Calculated properties

| formula | system | method | remark | result |
|---|---|---|---|---|
| antimony in place of an zirconium atom in amorphous Zr₄₁Si₁₁N₄₈ | arithmetic mean over sites | DFT-r2SCAN | not checked against measurements; a learned potential made the glass | E_sub with μ_Sb and μ_Zr set to the bulk elements 4.66 eV |
| rhenium in place of an tungsten atom in amorphous W₄N | arithmetic mean over sites | DFT-r2SCAN | not checked against measurements; a learned potential made the glass | E_sub with μ_Re and μ_W set to the bulk elements -0.21 eV |
| Si-terminated (021) surface of C49-TiSi₂ containing one In-on-Ti point defect at a depth of 4.2 Å | a < c < b setting | r2SCAN+rVV10 on rescaled rev-vdW-DF2 geometries | the same calculation in rev-vdW-DF2 missed its lab check on pure metals; the real surface would probably be partly covered by its own adatoms | ΔE for host + InH₃(g) → host with In in place of one Ti + 3/2 H₂(g) + Ti(s) 3.46 eV |
| single H-for-Ni substitution (site depth 4.4 Å) in Ni-terminated δ-Ni₂Si(100) | b < a < c setting, H off-centre in the vacancy, vacancy formation included | r2SCAN+rVV10 on rescaled rev-vdW-DF2 geometries | the same calculation in rev-vdW-DF2 missed its lab check on pure metals; the clean slab may be magnetic | substitutional formation energy of H on the Ni site relative to ½ H₂(g) and ferromagnetic bulk Ni 1.78 eV |
| Ge substituting for one Si atom in the top layer of Si/Ti-terminated TiSi(210) | setting with a > c > b | rev-vdW-DF2 | this method missed its lab check on pure metals | energy to replace one silicon atom with germanium using the elemental solids as reservoirs -0.19 eV; impurity segregation energy, E(this site) − E(same site type 5.0 Å deep) -0.56 eV |
| lanthanum in place of an molybdenum atom in amorphous Mo₂C | arithmetic mean over sites | PBEsol on r2SCAN geometries | not checked against measurements; a learned potential made the glass | E_sub with μ_La and μ_Mo set to the bulk elements 2.29 eV |
| Ni in place of one Ta atom 3.7 Å below the N-terminated ε-TaN(10-11) surface | - | RPBE on rescaled rev-vdW-DF2 geometries | the same calculation in rev-vdW-DF2 missed its lab check on pure metals | formation energy of substitutional Ni with respect to elemental solid Ta and ferromagnetic bulk Ni 3.86 eV |
| Rh_Cu in the outermost atomic layer of Cu(111) | - | BEEF-vdW on rescaled rev-vdW-DF2 geometries | the same calculation in rev-vdW-DF2 missed its lab check on pure metals | energy to replace one copper atom with rhodium using the elemental solids as reservoirs 0.12 eV; impurity segregation energy, E(this site) − E(same site type 4.1 Å deep) 0.25 eV |
| Be on Ta's site in amorphous Ta4N | mean over sites | RPBE on r2SCAN geometries | not checked against measurements; a learned potential made the glass | E_sub with μ_Be and μ_Ta set to the bulk elements 0.64 eV |
| one niobium atom replacing a host atom 1.9 Å beneath the (0001) face of ferromagnetic cobalt | - | RPBE on rescaled rev-vdW-DF2 geometries | the same calculation in rev-vdW-DF2 missed its lab check on pure metals | reaction energy for substituting Nb for Co, consuming solid Nb and forming ferromagnetic solid Co 0.19 eV; impurity segregation energy, E(this site) − E(same site type 4.0 Å deep) -0.06 eV |
| MnP-type RhSi(011) slab with one Sc-for-Si substitution 2.6 Å from its Si-terminated surface | crystal axes b, a, c in order of increasing length | r2SCAN+rVV10 on rescaled rev-vdW-DF2 geometries | the same calculation in rev-vdW-DF2 missed its lab check on pure metals | energy to replace one silicon atom with scandium using the elemental solids as reservoirs 0.16 eV; impurity segregation energy, E(this site) − E(same site type 4.2 Å deep) -0.93 eV |
| Co_Ru defect 0.3 Å below the Ru(10-11) surface | - | RPBE on rescaled rev-vdW-DF2 geometries | the same calculation in rev-vdW-DF2 missed its lab check on pure metals | formation energy of substitutional Co with respect to elemental solid Ru and ferromagnetic bulk Co 0.06 eV |
| Al-terminated Al₃Ta(110) slab with Pd substituted at one Al site 1.1 Å below the surface | - | BEEF-vdW on rescaled rev-vdW-DF2 geometries | the same calculation in rev-vdW-DF2 missed its lab check on pure metals | energy to replace one aluminum atom with palladium using the elemental solids as reservoirs -0.06 eV; impurity segregation energy, E(this site) − E(same site type 4.0 Å deep) -0.53 eV |
| Mo/Si-terminated tetragonal MoSi₂(110) with one Mo atom at 2.3 Å depth replaced by Sn | - | BEEF-vdW on rescaled rev-vdW-DF2 geometries | the same calculation in rev-vdW-DF2 missed its lab check on pure metals | E_sub (Sn replacing Mo, solid α-Sn and solid Mo references) 4.77 eV; impurity segregation energy, E(this site) − E(same site type 4.6 Å deep) -0.98 eV |
| Nb in place of one Ir atom 2.3 Å below the Al/Ir-terminated IrAl(110) surface | - | BEEF-vdW on rescaled rev-vdW-DF2 geometries | the same calculation in rev-vdW-DF2 missed its lab check on pure metals | energy to replace one iridium atom with niobium using the elemental solids as reservoirs 1.67 eV; impurity segregation energy, E(this site) − E(same site type 4.4 Å deep) -0.97 eV |
| Mo in place of one Ni atom 4.3 Å below the Al-terminated NiAl(100) surface | - | RPBE on rescaled rev-vdW-DF2 geometries | the same calculation in rev-vdW-DF2 missed its lab check on pure metals; the clean slab may be magnetic | reaction energy for substituting Mo for Ni, consuming solid Mo and forming ferromagnetic solid Ni 1.78 eV |
| Zr_Nb in NbSi₂(10-12) (Si-terminated, site depth 3.3 Å) | - | r2SCAN+rVV10 on rescaled rev-vdW-DF2 geometries | the same calculation in rev-vdW-DF2 missed its lab check on pure metals | energy to replace one niobium atom with zirconium using the elemental solids as reservoirs 0.02 eV; impurity segregation energy, E(this site) − E(same site type 4.1 Å deep) -0.25 eV |
| tin in place of an tungsten atom in amorphous WSi₂ | arithmetic mean over sites | DFT-r2SCAN | not checked against measurements; a learned potential made the glass | E_sub with μ_Sn and μ_W set to the bulk elements 2.64 eV |
| Ag in place of one Sc atom 2.6 Å below the Sc-terminated ScSi(010) surface | axes c < a < b | RPBE on rescaled rev-vdW-DF2 geometries | the same calculation in rev-vdW-DF2 missed its lab check on pure metals | energy to replace one scandium atom with silver using the elemental solids as reservoirs 2.38 eV; impurity segregation energy, E(this site) − E(same site type 4.8 Å deep) -0.02 eV |
| gold in place of an hafnium atom in amorphous Hf₄₁Si₁₁N₄₈ | arithmetic mean over sites | RPBE on r2SCAN geometries | not checked against measurements; a learned potential made the glass | E_sub with μ_Au and μ_Hf set to the bulk elements 3.16 eV |
| Pd_Rh defect 4.0 Å below the Rh(110) surface | - | r2SCAN+rVV10 on rescaled rev-vdW-DF2 geometries | the same calculation in rev-vdW-DF2 missed its lab check on pure metals | energy to replace one rhodium atom with palladium using the elemental solids as reservoirs 0.29 eV; impurity segregation energy, E(this site) − E(same site type 5.2 Å deep) 0.00 eV |
| Y on Ti's site in amorphous Ti47N33O20 | mean over sites | DFT-r2SCAN | not checked against measurements; a learned potential made the glass | E_sub with μ_Y and μ_Ti set to the bulk elements 0.73 eV |
| one Sc atom filling a single Ru vacancy 2.1 Å beneath the Al/Ru-terminated (110) facet of RuAl | - | r2SCAN+rVV10 on rescaled rev-vdW-DF2 geometries | the same calculation in rev-vdW-DF2 missed its lab check on pure metals; the slab may have a lower magnetic state | energy to replace one ruthenium atom with scandium using the elemental solids as reservoirs -0.49 eV; impurity segregation energy, E(this site) − E(same site type 4.2 Å deep) -0.87 eV |
| germanium in place of an ruthenium atom in amorphous Ru₃₇Ta₃₇N₂₆ | arithmetic mean over sites | PBEsol on r2SCAN geometries | not checked against measurements; a learned potential made the glass; only 2 sites gave a value | E_sub with μ_Ge and μ_Ru set to the bulk elements -0.41 eV |